r2SCAN+rVV10 run on polar orthorhombic (Pca21) ZrO2 with Sc on 6.25% of the cation sites and Ta on 6.25% of the cation sites, stress-free, one quasi-random Zr28Sc2Ta2O64 cell, uniform polarization reversal with the polar and spacer layers swapping roles (remark: not checked against measurements; another path to the same state is lower) finished: polarisation switching barrier = 92.8 meV per formula unit
TASK run on interstitial O near the interface of HfO2/SiO2 on Si(001), 0.8 Å into the Si from interface 1, the upper (001) face of Si against SiO2, bonded to 2 Si at charge 0 (remark: one site in one model; shallow levels aren't counted) finished: charge state stable for all Fermi levels in the Si band gap = 0.00 e
HSE06 (partly with r2SCAN force constants) + T-matrix and Boltzmann transport run on beta-Si₃N₄ (P6₃/m, #176), substitutional zinc on the silicon site (Zn_Si), charge -2, no free-carrier scattering, 1e20 defects/cm³, averaged over directions (remark: the same calculation in r2SCAN missed its lab check on dopants that give free carriers; the defect's scattering is probably a little low; may not be converged in the phonon mesh; this method makes the pure crystal's conductivity far too high) finished: κ_lat at 300 K with the defect modeled as a pure force-constant perturbation = 104 W/mK
r2SCAN+rVV10//rev-vdW-DF2 run on the reaction CH3CH2CH2CH3* → CH3CH2CH2CH2* + H* on Ir(111) (remark: not checked against measurements) finished: Δ_rE for separately adsorbed species = -0.24 eV